Simulation summary

| Formula | Space group | Method | Remark | B0 [GPa] | experimental value |
|---|---|---|---|---|---|
| NiSi2 | Fm-3m | r2SCAN | - | 164 | - |
| rhombohedral CaO8Rh3Sr | R3m, no. 160 | MACE-MPA-0 (machine-learned potential) | - | 107 | - |
| In2GaAlAs4 | P-42m | MACE-MPA-0 (machine-learned potential) | - | 59 | - |
| trigonal Au3RbSe2 | P-3m1, no. 164 | vdW-DF-cx | doubtful: it relaxed to a cell whose proportions differ from the given one's by over 8% | 26 | - |
| trigonal CHfN2Nb2 | P3m1, no. 156 | PET-OMat-S (machine-learned potential) | - | 266 | - |
| orthorhombic Ag2Cl3K | Immm, no. 71 | r2SCAN | - | 34 | - |
| cubic Br6K2Sn | Fm-3m, no. 225 | PET-OMat-S+D3(BJ) (machine-learned potential) | - | 15 | Br6K2Sn (phase not stated): bulk modulus 12.5 GPa |
| trigonal C6NbTa5 | P-3m1, no. 164 | PET-MAD-S 1.6 (machine-learned potential) | - | 249 | - |
| Al2PAs | P-4m2 | PET-OMAD-S+D3(BJ) (machine-learned potential) | - | 80 | - |
| rhombohedral PbRu4Si3 | R3, no. 146 | PET-OMAD-S (machine-learned potential) | - | 180 | - |
| rhombohedral N8Si3Zr3 | R-3m, no. 166 | PET-MAD-S 1.6 (machine-learned potential) | - | 246 | - |
| In2GaAlO6 | R3 | PBE | - | 177 | - |